Computed values

* film of Pm-3m KTaO₃ (100) on I4/mcm SrS₂ (112): r2SCAN+rVV10 ideal work of separation 0.813 J m⁻², shortest distance across the interface 2.35 Å, interface dipole -1.20 eV
* Fm-3m SrS (100) on top of R-3m CsICl₂ (12-32): r2SCAN+rVV10 with HSE06 band edges valence band step from CsICl₂ to SrS 2.09 eV, conduction band step from CsICl₂ to SrS 2.30 eV
* Fm-3m CaF2(110) on P-4m2 Si3Ge(112) [diamond structure (110)]: r2SCAN+rVV10 with HSE06 band edges valence band step from Si₃Ge to CaF₂ -6.83 eV, conduction band step from Si₃Ge to CaF₂ 1.84 eV
* Ga₀.₆₂₅In₀.₃₇₅As/Ga₀.₅In₀.₅P heterojunction on In₀.₁₂₅Al₀.₈₇₅As(001): HSE06 + SOC conduction band step from Ga0.625In0.375As to Ga0.5In0.5P 0.508 eV, valence band step from Ga0.5In0.5P to Ga0.625In0.375As 0.511 eV, calculated band gap Eg of Ga0.625In0.375As 0.788 eV, calculated band gap Eg of Ga0.5In0.5P 1.81 eV